Calculated properties

We ran r2SCAN on Cu-for-Al substitution at the Σ5 (310)[001] symmetric tilt grain boundary in RuAl of CsCl type (replacing the least crowded aluminum atom, one solute atom for every 0.84 nm²) (remark: not checked against measurements) and found that its solute binding energy relative to a substitutional site in bulk RuAl, negative if bound is -0.83 eV.
When Si on the Ru site at the coincidence interface between RuAl(110) and Ta-terminated TaN(0001) in the WC structure (solute on the most compressed Ru site, one per 1.51 nm², 6:10 cell match, 24.7° rotation, TaN strain 1.6% and -0.5%) is calculated with r2SCAN (remark: not checked against measurements; an idealized interface, with no sites tried inside the TaN; a lower, rearranged form isn't counted), the solute binding energy relative to a substitutional site in bulk RuAl, negative if bound is 0.49 eV.